Relaxed structures from a DFT study of the reaction O-Si(OEt)3* + N2H4 → O-Si(OEt)2(NHNH2)* + EtOH (co-reactant's ligand exchange; following O-H* + Si(OEt)4 → O-Si(OEt)3* + EtOH; the grafted Si is bonded to one O of the surface) on α-cristobalite SiO2(101) with 4.9 single silanols per nm²

They can include metastable forms, forms that only their symmetry keeps from distorting, and reference structures, such as a clean host or a free molecule. Many lattices were held, and may come from another functional. Learned potentials proposed many of the starting structures, and made any amorphous part.

A slab (6 C, 34 H, 2 N, 67 O and 33 Si atoms), relaxed in r2SCAN+rVV10 with the first 40 atoms held:
142
Lattice="12.8567 0 0 -2.0524 12.6918 0 0 0 25" pbc="T T F"
H 7.08 2.814 6
H 3.353 5.987 6
H -0.375 9.16 6
H 8.755 12.333 6
H 1.73 0.184 6.474
H 10.859 3.357 6.474
H 7.132 6.53 6.474
H 3.405 9.703 6.474
O 5.86 1.102 7.332
O 2.133 4.275 7.332
O 11.262 7.448 7.332
O 7.535 10.621 7.332
Si 6.589 2.542 7.355
Si 2.862 5.715 7.355
Si -0.866 8.888 7.355
Si 8.264 12.061 7.355
Si 2.254 0.294 7.843
O 9.266 0.518 7.774
Si 11.383 3.467 7.843
O 5.539 3.691 7.774
Si 7.656 6.64 7.843
O 1.812 6.864 7.774
Si 3.929 9.813 7.843
O 10.942 10.037 7.774
O 0 2.816 7.898
O 9.129 5.989 7.898
O 5.402 9.162 7.898
O 1.675 12.335 7.898
Si 5.232 0.017 8.345
O 2.383 1.84 8.29
Si 1.505 3.19 8.345
O 11.512 5.013 8.29
Si 10.634 6.363 8.345
O 7.785 8.186 8.29
Si 6.907 9.536 8.345
O 4.058 11.358 8.29
O 7.806 2.577 8.414
O 4.078 5.75 8.414
O 0.351 8.923 8.414
O 9.48 12.096 8.414
Si 10.772 11.237 8.843
Si 9.11 1.72 8.851
O 10.409 2.678 8.865
Si 5.38 4.89 8.852
O 6.679 5.85 8.867
Si 1.653 8.068 8.851
O 2.954 9.024 8.867
O -0.774 12.185 8.87
O 5.257 0.642 9.84
O 1.504 3.831 9.826
O 10.685 7.017 9.815
O 6.922 10.177 9.827
O 8.947 1.141 10.347
O 5.204 4.286 10.343
O 10.496 10.631 10.312
O 1.485 7.502 10.357
O 9.235 5.332 11.202
O 1.746 11.686 11.246
Si 4.625 0.391 11.304
O 0.146 2.158 11.324
Si 0.881 3.601 11.296
Si 10.016 6.75 11.252
O 5.482 8.532 11.267
Si 6.282 9.944 11.287
O 8.977 7.941 11.581
O 3.621 1.606 11.678
O -0.138 4.799 11.655
O 5.288 11.156 11.654
Si 11.053 10.807 11.815
Si 9.452 1.363 11.872
Si 5.716 4.514 11.864
Si 1.961 7.71 11.89
O -0.337 10.136 11.901
O 10.912 0.72 12.117
O 7.19 3.908 12.114
O 9.593 2.933 12.232
O 5.82 6.087 12.198
O 3.428 7.092 12.164
O -1.627 12.364 12.194
Si 8.739 4.293 12.348
O 2.061 9.276 12.296
Si 1.152 10.611 12.295
O 5.769 0.356 12.444
Si 12.464 1.057 12.394
O 2.096 3.662 12.366
O 11.162 6.775 12.389
Si 4.988 7.458 12.377
O 7.463 9.933 12.393
Si 8.768 9.052 12.74
O 8.377 0.641 12.825
Si 3.387 2.777 12.771
Si -0.373 5.932 12.803
O 0.918 6.926 12.845
O 10.052 10.038 12.832
Si 5.101 12.276 12.82
O 4.683 3.75 12.852
O 8.959 4.991 13.809
O 1.134 11.298 13.754
O -0.173 1.596 13.909
O 5.204 8.046 13.873
H 6.114 8.228 14.147
H 0.75 1.71 14.175
O 2.985 2.183 14.229
H 9.857 4.923 14.17
H 8.728 7.389 14.235
O 8.453 8.313 14.16
O -0.673 5.31 14.251
O 5.075 11.661 14.302
H 2.354 5.861 14.355
H 3.517 1.46 14.646
H 4.368 11.073 14.628
H -0.382 8.907 14.719
H 0.118 4.965 14.794
H 3.004 8.427 14.929
H 6.412 1.742 15.051
H -1.186 11.26 15.068
H 3.452 5.032 15.228
H 1.815 3.593 15.28
N 2.547 5.495 15.283
Si 1.674 11.363 15.274
H 10.831 8.93 15.363
O 4.275 0.201 15.458
O 2.961 10.403 15.526
N 1.519 4.524 15.572
C -0.986 9.174 15.593
H 5.168 2.705 15.874
C 2.881 8.992 15.854
C -0.867 10.645 15.918
C 5.895 1.899 16.001
H 1.89 8.782 16.267
O 0.479 10.994 16.291
H -0.662 8.562 16.438
H 4.946 8.913 16.431
C 5.229 0.625 16.461
H 1.393 4.512 16.578
H 3.915 12.522 16.596
H 6.631 2.218 16.742
C 3.968 8.652 16.838
H -1.495 10.908 16.773
H 3.95 7.577 17.035
H 4.689 0.773 17.403
H 3.823 9.189 17.78

A slab (4 C, 28 H, 2 N, 66 O and 33 Si atoms), relaxed in r2SCAN+rVV10 with the first 40 atoms held:
133
Lattice="12.8567 0 0 -2.0524 12.6918 0 0 0 25" pbc="T T F"
H 7.08 2.814 6
H 3.353 5.987 6
H -0.375 9.16 6
H 8.755 12.333 6
H 1.73 0.184 6.474
H 10.859 3.357 6.474
H 7.132 6.53 6.474
H 3.405 9.703 6.474
O 5.86 1.102 7.332
O 2.133 4.275 7.332
O 11.262 7.448 7.332
O 7.535 10.621 7.332
Si 6.589 2.542 7.355
Si 2.862 5.715 7.355
Si -0.866 8.888 7.355
Si 8.264 12.061 7.355
Si 2.254 0.294 7.843
O 9.266 0.518 7.774
Si 11.383 3.467 7.843
O 5.539 3.691 7.774
Si 7.656 6.64 7.843
O 1.812 6.864 7.774
Si 3.929 9.813 7.843
O 10.942 10.037 7.774
O 0 2.816 7.898
O 9.129 5.989 7.898
O 5.402 9.162 7.898
O 1.675 12.335 7.898
Si 5.232 0.017 8.345
O 2.383 1.84 8.29
Si 1.505 3.19 8.345
O 11.512 5.013 8.29
Si 10.634 6.363 8.345
O 7.785 8.186 8.29
Si 6.907 9.536 8.345
O 4.058 11.358 8.29
O 7.806 2.577 8.414
O 4.078 5.75 8.414
O 0.351 8.923 8.414
O 9.48 12.096 8.414
Si 10.772 11.238 8.846
Si 9.11 1.722 8.851
O 10.409 2.68 8.863
Si 5.378 4.891 8.856
O 6.68 5.848 8.866
Si 1.649 8.066 8.851
O 2.955 9.017 8.869
O -0.772 12.183 8.87
O 5.261 0.63 9.843
O 1.539 3.841 9.816
O 10.687 7.013 9.818
O 6.925 10.147 9.84
O 10.491 10.665 10.328
O 8.957 1.156 10.354
O 5.188 4.314 10.355
O 1.432 7.501 10.351
O 0.179 2.089 11.218
O 9.221 5.32 11.18
Si 10.012 6.731 11.248
O 1.802 11.623 11.247
Si 4.64 0.355 11.309
Si 0.906 3.537 11.262
O 5.496 8.504 11.314
Si 6.295 9.917 11.307
O -0.157 4.702 11.621
O 8.986 7.923 11.596
O 3.611 1.546 11.681
O 5.311 11.14 11.66
Si 11.052 10.812 11.834
Si 9.456 1.378 11.88
Si 5.681 4.502 11.889
Si 1.919 7.653 11.885
O -0.335 10.145 11.886
O 10.928 0.761 12.128
O 7.166 3.907 12.103
O 3.396 7.042 12.076
O 9.576 2.946 12.26
Si 8.708 4.302 12.339
O 5.778 6.066 12.286
O 2.017 9.206 12.347
Si 1.159 10.58 12.299
O -1.637 12.358 12.273
O 5.791 0.341 12.442
Si 12.488 1.078 12.371
O 2.082 3.588 12.365
O 11.166 6.719 12.383
Si 4.927 7.435 12.392
O 7.474 9.902 12.417
Si -0.384 5.84 12.75
O 8.398 0.629 12.827
Si 3.375 2.708 12.792
O 4.666 3.689 12.85
O 0.893 6.834 12.832
Si 8.786 9.026 12.766
O 10.064 10.02 12.842
Si 5.123 12.263 12.827
O -0.111 1.773 13.823
O 8.912 5.038 13.787
O 1.153 11.277 13.751
O 4.997 8.06 13.896
H 0.812 1.771 14.13
H 9.809 4.984 14.149
O 2.954 2.093 14.227
O -0.735 5.137 14.177
H 8.647 7.322 14.198
O 8.524 8.282 14.187
H 5.859 8.373 14.195
H -0.4 4.242 14.316
O 5.089 11.634 14.3
H 0.019 8.769 14.608
H 4.307 11.095 14.606
H 3.487 1.399 14.674
H 3.019 9.371 14.7
H 6.349 1.679 15.049
H -1.222 10.893 15.122
H 11.273 8.436 15.268
N 3.022 10.179 15.321
Si 1.688 11.276 15.279
C -0.603 8.861 15.505
O 4.259 0.103 15.567
H 5.129 2.618 15.936
C -0.761 10.306 15.925
C 5.877 1.826 16.023
H -0.151 8.266 16.303
O 0.489 10.909 16.296
C 5.263 0.538 16.514
H 4.468 9.662 16.602
H 3.967 12.448 16.61
H 6.645 2.157 16.727
N 3.48 9.89 16.654
H -1.405 10.384 16.805
H 2.992 9.074 17.013
H 4.773 0.669 17.484

A slab (4 C, 28 H, 2 N, 66 O and 33 Si atoms), relaxed in r2SCAN+rVV10 with the first 40 atoms held:
133
Lattice="12.8567 0 0 -2.0524 12.6918 0 0 0 25" pbc="T T F"
H 7.08 2.814 6
H 3.353 5.987 6
H -0.375 9.16 6
H 8.755 12.333 6
H 1.73 0.184 6.474
H 10.859 3.357 6.474
H 7.132 6.53 6.474
H 3.405 9.703 6.474
O 5.86 1.102 7.332
O 2.133 4.275 7.332
O 11.262 7.448 7.332
O 7.535 10.621 7.332
Si 6.589 2.542 7.355
Si 2.862 5.715 7.355
Si -0.866 8.888 7.355
Si 8.264 12.061 7.355
Si 2.254 0.294 7.843
O 9.266 0.518 7.774
Si 11.383 3.467 7.843
O 5.539 3.691 7.774
Si 7.656 6.64 7.843
O 1.812 6.864 7.774
Si 3.929 9.813 7.843
O 10.942 10.037 7.774
O 0 2.816 7.898
O 9.129 5.989 7.898
O 5.402 9.162 7.898
O 1.675 12.335 7.898
Si 5.232 0.017 8.345
O 2.383 1.84 8.29
Si 1.505 3.19 8.345
O 11.512 5.013 8.29
Si 10.634 6.363 8.345
O 7.785 8.186 8.29
Si 6.907 9.536 8.345
O 4.058 11.358 8.29
O 7.806 2.577 8.414
O 4.078 5.75 8.414
O 0.351 8.923 8.414
O 9.48 12.096 8.414
Si 9.111 1.722 8.85
Si 10.773 11.238 8.847
O 10.409 2.681 8.863
Si 5.378 4.891 8.856
O 6.679 5.848 8.865
Si 1.65 8.066 8.853
O 2.955 9.019 8.869
O -0.772 12.184 8.869
O 5.252 0.619 9.848
O 1.543 3.847 9.813
O 10.681 7.017 9.817
O 6.916 10.156 9.835
O 10.501 10.664 10.331
O 8.96 1.154 10.351
O 5.192 4.309 10.353
O 1.441 7.498 10.353
O 0.174 2.107 11.215
O 9.196 5.347 11.185
Si 10 6.751 11.247
Si 4.634 0.373 11.32
Si 0.899 3.555 11.256
O 5.471 8.534 11.318
Si 6.278 9.944 11.301
O 1.783 11.649 11.308
O -0.164 4.723 11.603
O 8.985 7.952 11.593
O 5.302 11.176 11.647
O 3.615 1.581 11.67
Si 11.048 10.822 11.842
Si 9.46 1.396 11.874
Si 5.682 4.516 11.886
Si 1.919 7.658 11.89
O -0.342 10.154 11.92
O 10.928 0.776 12.133
O 7.162 3.913 12.118
O 3.396 7.049 12.102
O 9.582 2.968 12.233
Si 8.704 4.315 12.341
O 5.789 6.085 12.256
O 2.022 9.212 12.341
Si 1.153 10.578 12.341
O -1.636 12.374 12.262
O 5.792 0.377 12.446
Si 12.488 1.092 12.366
O 2.068 3.61 12.367
O 11.154 6.731 12.383
Si 4.931 7.447 12.394
O 7.46 9.937 12.405
Si -0.393 5.852 12.741
O 8.398 0.662 12.827
Si 3.369 2.736 12.783
O 0.883 6.844 12.833
Si 8.765 9.056 12.759
O 10.046 10.045 12.845
Si 5.124 12.295 12.82
O 4.654 3.724 12.853
O -0.102 1.785 13.82
O 8.922 5.031 13.795
O 1.15 11.22 13.819
O 5.04 8.053 13.903
H 0.826 1.797 14.11
H 9.827 4.982 14.141
O 2.953 2.102 14.214
O -0.747 5.131 14.16
H 8.681 7.376 14.23
H 5.928 8.295 14.197
O 8.451 8.313 14.172
H -0.405 4.237 14.291
O 5.104 11.664 14.293
H 3.501 1.396 14.628
H 4.332 11.107 14.584
H 3.076 9.35 14.729
H -1.341 11.748 14.864
H 6.475 1.66 15.09
N 3.087 10.168 15.336
Si 1.769 11.269 15.312
O 4.313 0.133 15.476
H 5.173 2.658 15.774
H 10.981 10.385 15.86
C -1.595 11.441 15.881
C 5.899 1.871 15.994
H 10.394 12.026 16.199
C 5.224 0.619 16.494
H 4.66 9.738 16.487
O 0.701 10.869 16.455
N 3.674 9.943 16.626
H 3.902 12.528 16.712
H 1.907 0.039 16.835
H 6.587 2.246 16.756
C -0.434 11.671 16.822
H 3.244 9.13 17.057
H 4.642 0.812 17.404
H -0.692 11.383 17.845

A slab (4 C, 28 H, 2 N, 66 O and 33 Si atoms), relaxed in r2SCAN+rVV10 with the first 40 atoms held:
133
Lattice="12.8567 0 0 -2.0524 12.6918 0 0 0 25" pbc="T T F"
H 7.08 2.814 6
H 3.353 5.987 6
H -0.375 9.16 6
H 8.755 12.333 6
H 1.73 0.184 6.474
H 10.859 3.357 6.474
H 7.132 6.53 6.474
H 3.405 9.703 6.474
O 5.86 1.102 7.332
O 2.133 4.275 7.332
O 11.262 7.448 7.332
O 7.535 10.621 7.332
Si 6.589 2.542 7.355
Si 2.862 5.715 7.355
Si -0.866 8.888 7.355
Si 8.264 12.061 7.355
Si 2.254 0.294 7.843
O 9.266 0.518 7.774
Si 11.383 3.467 7.843
O 5.539 3.691 7.774
Si 7.656 6.64 7.843
O 1.812 6.864 7.774
Si 3.929 9.813 7.843
O 10.942 10.037 7.774
O 0 2.816 7.898
O 9.129 5.989 7.898
O 5.402 9.162 7.898
O 1.675 12.335 7.898
Si 5.232 0.017 8.345
O 2.383 1.84 8.29
Si 1.505 3.19 8.345
O 11.512 5.013 8.29
Si 10.634 6.363 8.345
O 7.785 8.186 8.29
Si 6.907 9.536 8.345
O 4.058 11.358 8.29
O 7.806 2.577 8.414
O 4.078 5.75 8.414
O 0.351 8.923 8.414
O 9.48 12.096 8.414
Si 10.773 11.238 8.846
Si 9.11 1.721 8.851
O 10.409 2.68 8.863
Si 5.378 4.891 8.856
O 6.68 5.848 8.865
Si 1.649 8.066 8.852
O 2.955 9.018 8.869
O -0.772 12.184 8.869
O 5.256 0.626 9.845
O 1.538 3.844 9.815
O 10.682 7.016 9.817
O 6.921 10.15 9.838
O 10.497 10.661 10.327
O 8.959 1.153 10.352
O 5.192 4.314 10.356
O 1.435 7.502 10.353
O 0.18 2.098 11.223
O 9.212 5.328 11.181
Si 10.004 6.738 11.247
Si 4.639 0.367 11.316
Si 0.904 3.547 11.261
O 5.486 8.518 11.319
Si 6.289 9.929 11.305
O 1.795 11.639 11.281
O -0.159 4.715 11.614
O 8.978 7.929 11.595
O 3.615 1.566 11.678
O 5.309 11.158 11.652
Si 11.054 10.811 11.834
Si 9.462 1.383 11.877
Si 5.683 4.51 11.89
Si 1.919 7.659 11.888
O -0.334 10.144 11.896
O 10.932 0.764 12.127
O 7.166 3.911 12.113
O 3.395 7.045 12.086
O 9.581 2.953 12.247
Si 8.709 4.306 12.341
O 5.784 6.077 12.277
O 2.026 9.213 12.345
Si 1.157 10.58 12.32
O -1.634 12.359 12.264
O 5.797 0.362 12.443
Si 12.492 1.079 12.371
O 2.08 3.606 12.363
O 11.159 6.727 12.381
Si 4.927 7.441 12.395
O 7.472 9.921 12.409
Si -0.388 5.85 12.745
O 8.404 0.641 12.828
Si 3.372 2.726 12.79
O 0.885 6.847 12.834
Si 8.776 9.037 12.76
O 10.061 10.02 12.836
Si 5.127 12.279 12.821
O 4.662 3.707 12.853
O -0.105 1.764 13.828
O 8.923 5.033 13.791
O 1.14 11.247 13.787
O 5.006 8.059 13.902
H 0.819 1.765 14.132
H 9.825 4.98 14.143
O 2.948 2.107 14.222
O -0.744 5.144 14.171
H 8.671 7.351 14.218
H 5.881 8.333 14.206
O 8.489 8.3 14.181
H -0.388 4.26 14.323
O 5.097 11.643 14.293
H 4.311 11.11 14.587
H 3.495 1.417 14.663
H 3.042 9.382 14.722
H 6.375 1.785 14.985
H -1.749 11.537 15.084
H -0.32 9.489 15.315
N 3.031 10.195 15.335
Si 1.727 11.324 15.292
O 4.327 0.153 15.497
H 10.21 10.208 15.83
H 5.124 2.695 15.856
C 5.892 1.924 15.955
C 11.043 10.902 15.97
C -0.524 10.143 16.175
C 5.31 0.623 16.45
O 0.559 11.066 16.376
H 4.566 9.806 16.557
N 3.566 9.961 16.647
H 4.035 12.556 16.557
H 6.644 2.28 16.663
H 10.835 11.537 16.835
H 3.155 9.119 17.04
H -0.575 9.51 17.066
H 4.807 0.748 17.415

A slab (4 C, 28 H, 2 N, 66 O and 33 Si atoms), relaxed in r2SCAN+rVV10 with the first 40 atoms held:
133
Lattice="12.8567 0 0 -2.0524 12.6918 0 0 0 25" pbc="T T F"
H 7.08 2.814 6
H 3.353 5.987 6
H -0.375 9.16 6
H 8.755 12.333 6
H 1.73 0.184 6.474
H 10.859 3.357 6.474
H 7.132 6.53 6.474
H 3.405 9.703 6.474
O 5.86 1.102 7.332
O 2.133 4.275 7.332
O 11.262 7.448 7.332
O 7.535 10.621 7.332
Si 6.589 2.542 7.355
Si 2.862 5.715 7.355
Si -0.866 8.888 7.355
Si 8.264 12.061 7.355
Si 2.254 0.294 7.843
O 9.266 0.518 7.774
Si 11.383 3.467 7.843
O 5.539 3.691 7.774
Si 7.656 6.64 7.843
O 1.812 6.864 7.774
Si 3.929 9.813 7.843
O 10.942 10.037 7.774
O 0 2.816 7.898
O 9.129 5.989 7.898
O 5.402 9.162 7.898
O 1.675 12.335 7.898
Si 5.232 0.017 8.345
O 2.383 1.84 8.29
Si 1.505 3.19 8.345
O 11.512 5.013 8.29
Si 10.634 6.363 8.345
O 7.785 8.186 8.29
Si 6.907 9.536 8.345
O 4.058 11.358 8.29
O 7.806 2.577 8.414
O 4.078 5.75 8.414
O 0.351 8.923 8.414
O 9.48 12.096 8.414
Si 10.773 11.238 8.845
Si 9.111 1.721 8.852
O 10.409 2.681 8.863
Si 5.378 4.889 8.852
O 6.679 5.849 8.866
Si 1.652 8.067 8.856
O 2.955 9.021 8.868
O -0.772 12.185 8.871
O 5.242 0.623 9.845
O 1.533 3.846 9.814
O 10.687 7.015 9.817
O 6.909 10.168 9.832
O 5.192 4.28 10.338
O 10.496 10.657 10.325
O 8.961 1.154 10.354
O 1.466 7.514 10.367
O 0.171 2.111 11.234
O 9.212 5.333 11.182
Si 10.004 6.743 11.245
Si 4.628 0.381 11.321
Si 0.897 3.559 11.262
O 5.469 8.536 11.296
Si 6.27 9.949 11.297
O 1.786 11.652 11.315
O -0.164 4.73 11.613
O 8.977 7.939 11.581
O 3.605 1.585 11.674
O 5.288 11.168 11.669
Si 11.05 10.813 11.832
Si 9.457 1.384 11.881
Si 5.69 4.498 11.864
Si 1.931 7.679 11.91
O -0.34 10.145 11.909
O 10.927 0.764 12.137
O 7.17 3.899 12.103
O 9.587 2.956 12.245
O 5.802 6.074 12.192
O 3.408 7.077 12.152
Si 8.709 4.305 12.337
O -1.639 12.363 12.257
O 5.794 0.401 12.435
Si 12.487 1.083 12.376
O 2.073 3.626 12.363
O 11.154 6.74 12.385
Si 4.964 7.439 12.378
O 2.017 9.229 12.38
O 7.46 9.932 12.395
Si 1.145 10.594 12.355
Si -0.39 5.865 12.746
Si 8.761 9.048 12.741
O 8.394 0.651 12.832
Si 3.37 2.747 12.784
O 4.661 3.728 12.844
O 0.886 6.858 12.839
O 10.047 10.03 12.835
Si 5.105 12.297 12.835
O -0.104 1.753 13.838
O 8.916 5.033 13.788
O 1.098 11.268 13.811
O 5.171 8.007 13.89
H 0.823 1.769 14.133
H 9.817 4.98 14.142
H 6.081 8.21 14.15
O 2.953 2.136 14.222
O -0.745 5.16 14.173
H 8.67 7.356 14.198
O 8.446 8.296 14.155
H -0.378 4.282 14.331
O 5.061 11.696 14.313
H 4.398 11.019 14.628
H 3.504 1.443 14.657
H 3.351 9.031 14.77
H -1.56 11.418 14.842
H -0.549 9.13 14.948
H 6.466 1.605 15.177
N 3.487 9.799 15.423
Si 1.375 11.442 15.398
O 4.259 0.155 15.474
H 10.63 9.09 15.491
C -1.233 9.476 15.731
C -1.272 10.987 15.807
H 5.198 2.623 15.893
C 5.893 1.802 16.085
H 4.165 9.486 16.112
N 2.277 10.168 16.078
O -0.014 11.545 16.215
C 5.161 0.559 16.526
H 10.855 11.319 16.549
H 1.803 9.411 16.554
H -0.919 9.049 16.688
H 3.809 12.432 16.713
H 6.588 2.119 16.867
H 4.579 0.739 17.438

A slab (4 C, 28 H, 2 N, 66 O and 33 Si atoms), relaxed in r2SCAN+rVV10 with the first 40 atoms held:
133
Lattice="12.8567 0 0 -2.0524 12.6918 0 0 0 25" pbc="T T F"
H 7.08 2.814 6
H 3.353 5.987 6
H -0.375 9.16 6
H 8.755 12.333 6
H 1.73 0.184 6.474
H 10.859 3.357 6.474
H 7.132 6.53 6.474
H 3.405 9.703 6.474
O 5.86 1.102 7.332
O 2.133 4.275 7.332
O 11.262 7.448 7.332
O 7.535 10.621 7.332
Si 6.589 2.542 7.355
Si 2.862 5.715 7.355
Si -0.866 8.888 7.355
Si 8.264 12.061 7.355
Si 2.254 0.294 7.843
O 9.266 0.518 7.774
Si 11.383 3.467 7.843
O 5.539 3.691 7.774
Si 7.656 6.64 7.843
O 1.812 6.864 7.774
Si 3.929 9.813 7.843
O 10.942 10.037 7.774
O 0 2.816 7.898
O 9.129 5.989 7.898
O 5.402 9.162 7.898
O 1.675 12.335 7.898
Si 5.232 0.017 8.345
O 2.383 1.84 8.29
Si 1.505 3.19 8.345
O 11.512 5.013 8.29
Si 10.634 6.363 8.345
O 7.785 8.186 8.29
Si 6.907 9.536 8.345
O 4.058 11.358 8.29
O 7.806 2.577 8.414
O 4.078 5.75 8.414
O 0.351 8.923 8.414
O 9.48 12.096 8.414
Si 10.776 11.242 8.842
Si 9.103 1.717 8.852
O 10.409 2.67 8.867
Si 5.38 4.895 8.851
O 6.683 5.85 8.865
Si 1.649 8.064 8.85
O 2.953 9.019 8.87
O -0.77 12.188 8.871
O 5.246 0.64 9.839
O 1.566 3.804 9.834
O 10.662 6.998 9.832
O 6.966 10.169 9.825
O 8.886 1.128 10.34
O 1.431 7.478 10.341
O 10.531 10.683 10.338
O 5.199 4.335 10.352
O 5.532 8.492 11.243
Si 4.653 0.377 11.317
O 0.165 2.093 11.254
Si 0.944 3.515 11.29
O 9.319 5.276 11.276
Si 10.06 6.714 11.301
Si 6.339 9.896 11.281
O 1.844 11.629 11.292
O -0.106 4.697 11.624
O 5.322 11.093 11.639
O 3.62 1.55 11.719
O 9.028 7.891 11.694
Si 11.096 10.825 11.838
Si 9.441 1.29 11.852
Si 5.731 4.524 11.872
Si 1.98 7.62 11.856
O -0.288 10.17 11.92
O 10.919 0.643 11.968
O 7.2 3.881 12.046
O 3.464 7.011 11.986
O 9.578 2.846 12.26
O 5.853 6.081 12.296
Si 4.983 7.438 12.348
O 2.082 9.178 12.295
Si 1.229 10.546 12.315
O -1.622 12.366 12.336
O 5.842 0.384 12.41
Si 12.431 1.062 12.352
O 2.1 3.541 12.414
Si 8.74 4.225 12.373
O 11.259 6.734 12.391
O 7.507 9.883 12.397
O 8.441 0.504 12.85
Si 3.448 2.732 12.831
O 4.699 3.748 12.83
Si -0.309 5.83 12.758
O 0.981 6.809 12.841
Si 8.832 9.05 12.814
Si 5.104 12.21 12.791
O 10.115 10.04 12.851
O -0.289 1.782 13.803
O 5.154 8.066 13.838
O 1.281 11.174 13.798
O 8.859 4.853 13.864
H 4.994 9.009 13.974
H 9.749 5.018 14.201
O -0.632 5.115 14.186
O 4.885 11.432 14.197
O 3.356 2.167 14.333
H -0.362 4.19 14.266
O 8.704 8.459 14.314
H 7.954 7.883 14.491
H -1.422 11.992 14.514
H -0.104 1.193 14.571
H 2.776 1.41 14.56
H 0.277 8.789 14.559
H 4.106 11.66 14.739
Si 1.163 11.421 15.38
N -1.35 12.421 15.436
N 2.105 0.031 15.631
C 0.535 8.773 15.624
H 1.54 8.345 15.72
O 2.656 11.873 15.847
H -0.495 6.942 16.021
O 0.553 10.125 16.127
H -1.637 11.699 16.099
H 6.735 0.834 16.336
H 11.377 8.391 16.27
H 2.202 0.681 16.399
H 5.215 1.742 16.401
C -0.479 7.968 16.395
C 5.833 1.011 16.928
C 3.026 12.411 17.132
H -0.232 7.95 17.459
H 3.642 11.66 17.637
H 2.126 12.565 17.741
H 6.133 1.428 17.892
